Simulation summary

When the (100) surface of TbNiGa (space group Pnma) (ending in half a plane of Tb over Ga) is calculated with r2SCAN, the E_vac − EF is 3.40 eV.
We ran r2SCAN on the (100) surface of Y2MgZn4 (space group C2/m) (ending in Mg over Zn) and found that its E_vac − EF is 3.72 eV.
We ran r2SCAN on the La2RhCuZn4 (100) surface (space group Amm2) (terminated by Zn over Zn and LaRh) and found that its E_vac − EF is 3.71 eV.
When the NdNi4Cd (311) surface (space group F-43m) (terminated by Cd over 3 Ni) is calculated with r2SCAN, the E_vac − EF is 3.77 eV.
We ran r2SCAN on the Y3Cu2 (010) surface (space group Cmmm) (terminated by a half-occupied layer of Y over Y and Cu) and found that its E_vac − EF is 2.89 eV.
When the (111) surface of AlCr4Se8 (space group F-43m) (ending in Al over 4 Se) is calculated with r2SCAN, the E_vac − EF is 6.25 eV.
When the cubic perovskite SrNbO3 (110) surface (space group Pm-3m) (terminated by a half-occupied layer of O over SrNbO) is calculated with r2SCAN, the E_vac − EF is 2.86 eV.
When the (101) surface of MnFeCo2 (space group P4/mmm) (ending in half a plane of Fe over Co) is calculated with r2SCAN, the E_vac − EF is 4.17 eV.
When the SrMg2MnN4 (100) surface (space group Pmn2_1) (terminated by SrMnN2 over N) is calculated with r2SCAN, the E_vac − EF is 2.95 eV.
When the (100) surface of DyCu4Au (space group F-43m) (ending in half a plane of Cu over Au) is calculated with r2SCAN, the E_vac − EF is 4.31 eV.
When the Ca2PdAl3 (10-11) surface (space group P6_3/mmc) (terminated by a half-occupied layer of Pd over Al) is calculated with r2SCAN, the E_vac − EF is 3.06 eV.
When the Mg4Ag2In5 (001) surface (space group P2/m) (terminated by In over MgIn) is calculated with r2SCAN, the E_vac − EF is 4.10 eV.